* Pca2_1 HfO2 (011) slab in vacuum (8 cation layers), polar axis: c, surface substitution: one O by 2 F, substitutions per face: 3, cell area: 37 Å²: one-shot HSE06 on r²SCAN+rVV10 orbitals and geometries (remark: not checked against measurements; the k-mesh can miss a band edge) electron affinity (polarization's positive face) 3.66 eV
* unsupported 4-cation-layer slab model of the rutile (P42/mnm) GeO2 (110) surface, 2×1 supercell, 2 HCl adsorbed on each surface per 36 Å² cell: one-shot HSE06 on r²SCAN+rVV10 orbitals and geometries (remark: not checked against measurements; sensitive to the arrangement of H; the k-mesh can miss a band edge) electron affinity (from the bulk band edge, mean of both faces) 5.09 eV
* nonpolar o-phase (Pbcn) ZrO2 (100) film with 6 layers of metal ions and vacuum on both sides, indices based on a 5.0 × 5.6 × 5.2 Å unit cell, F substituted for 1 O per 29 Å² on each face, 2 F per O removed: HSE06 on r²SCAN+rVV10 geometries (remark: not checked against measurements; the Pbcn crystal isn't quite a minimum; the k-mesh can miss a band edge) electron affinity (from the bulk band edge, mean of both faces) 3.62 eV
* free-standing (101)-oriented anatase TiO2 film (I41/amd, 6 cation layers thick), 2×1 cell, bare, 1 La on Ti sites and 1 F on O sites per 39 Å² cell, dopants in the outermost cation layer: one-shot HSE06 on r²SCAN+rVV10 orbitals and geometries (remark: not checked against measurements; one-shot gaps come out too wide in this compound; the k-mesh can miss a band edge) electron affinity (face near the dopants) 2.20 eV, electron affinity (far face) 4.24 eV, calculated band gap (counting any surface states) 4.1 eV
* a free-standing (111) film of 5 cation layers cut from cubic (fluorite, Fm-3m) CeO2, with 3 HCl taken up on each face per 51 Å² cell: one-shot HSE06 on r²SCAN+rVV10 orbitals and geometries (remark: not checked against measurements; sensitive to the arrangement of H; one-shot gaps come out too wide in this compound; the k-mesh can miss a band edge) electron affinity (mean of both faces) 4.49 eV, calculated band gap (counting any surface states) 3.8 eV